Simulation summary

Within B2GP-PLYP-D3(BJ)//ωB97X-D3(BJ), the gas-phase dissociative ionization e⁻ + Ga(NMe3) → Ga + NMe3⁺ + 2 e⁻ (remark: not checked against measurements) is found to have a thermochemical threshold at 0 K of 8.27 eV.
the electron-induced loss of a singly charged oxygen cation from gas-phase NbO(OH) leaving neutral Nb(OH) and 2 free electrons was studied in CCSD(T)//ωB97X-D3(BJ) (remark: not checked against measurements; a large triples correction), where its thermochemical threshold at 0 K equals 21.13 eV.
Within PBE0-D3(BJ)//ωB97X-D3(BJ), the gas-phase dissociative electron attachment e⁻ + i-C3F7I → CF3CFICF2⁻ (as loosely held pieces) + F (parent molecule: heptafluoro-2-iodopropane) (remark: not checked against measurements) is found to have a thermochemical threshold at 0 K of 1.56 eV.
Within r2SCAN-D4//ωB97X-D3(BJ), the gas-phase electron-impact dissociative ionization e + PFCl → PCl⁺ + F + 2e (remark: not checked against measurements) is found to have a thermochemical threshold at 0 K of 14.15 eV.